Simulation summary

triclinic CsZn4Ga3Al2Te3Se9(1-10) surface [P1] was studied in r2SCAN+rVV10, where its E_surf equals 0.50 J m⁻².

Within r²SCAN, orthorhombic TaW2Co2NiB3(021) surface [Pnma] (no spin) is found to have an E_surf of 3.90 J m⁻².

Within r²SCAN, tetragonal ZrNbGe(111) surface [P4/nmm] is found to have an E_surf of 1.99 J m⁻².

Within r2SCAN+rVV10, orthorhombic PtSnTe(010) surface [Pca21] is found to have an E_surf of 0.74 J m⁻².

Within r²SCAN, hexagonal YZrOs4(20-23) surface [P63mc] is found to have an E_surf of 2.60 J m⁻².

Within r²SCAN, the (001) surface of coesite (SiO2) [C2/c] (remark: may be polar) is found to have an E_surf of 2.22 J m⁻². As measured, SiO2 (phase not stated) has a mean surface energy of 0.287 J/m².

Within r²SCAN, orthorhombic KGaO2(011) surface [Pbca] is found to have an E_surf of 0.97 J m⁻².

Within r2SCAN+rVV10, monoclinic Sb2TeSe3(102) surface [P21/m] is found to have an E_surf of 0.27 J m⁻².

orthorhombic NdCoO3(012) surface (no spin) was studied in r²SCAN, where its E_surf equals 1.95 J m⁻².

orthorhombic CdIn2Zr2S8(110) surface [Imm2] was studied in r²SCAN, where its E_surf equals 0.31 J m⁻².

Within r²SCAN, tetragonal LaMg2Zn4(112) surface [I4/mmm] is found to have an E_surf of 0.86 J m⁻².

Within r²SCAN, cubic ScZr3O(211) surface [Pm-3m] is found to have an E_surf of 1.72 J m⁻².

tetragonal Mg2SeF2(118) surface [I41/amd] was studied in r²SCAN, where its E_surf equals 0.54 J m⁻².

Within r²SCAN, triclinic Mg5Sb4O15(013) surface [P1] (remark: may be polar) is found to have an E_surf of 1.65 J m⁻².

L10 PtZn(102) surface [P4/mmm] was studied in r²SCAN, where its E_surf equals 1.67 J m⁻².

Within r²SCAN, trigonal AlBPN(11-20) surface [P3m1] is found to have an E_surf of 1.38 J m⁻².

Within r²SCAN, the (0001) surface of CaZn3As3 [P63mc] is found to have an E_surf of 0.40 J m⁻².

Within r2SCAN+rVV10, rhombohedral La3Te3S(01-12) surface [R3c] is found to have an E_surf of 0.67 J m⁻².

Within r2SCAN+rVV10, the (10-14) surface of CaSnTe2 [R-3m] is found to have an E_surf of 0.38 J m⁻².

Within r2SCAN+rVV10, tetragonal La32NTe23(103) surface [I-4] is found to have an E_surf of 0.93 J m⁻².

monoclinic CuNbO3(110) surface [C2/m] was studied in r2SCAN+U+rVV10, where its E_surf equals 0.83 J m⁻².

Within r2SCAN+rVV10, cubic Y3AsSe3(210) surface [Pm-3m] (remark: may be polar) is found to have an E_surf of 1.00 J m⁻².

A (100) slab of monoclinic Ca5Si2O8(O2) [P21/c] was studied in r²SCAN (remark: may be polar), where its E_surf equals 1.17 J m⁻².

orthorhombic LiB6C(120) surface [Amm2] was studied in r²SCAN, where its E_surf equals 3.12 J m⁻².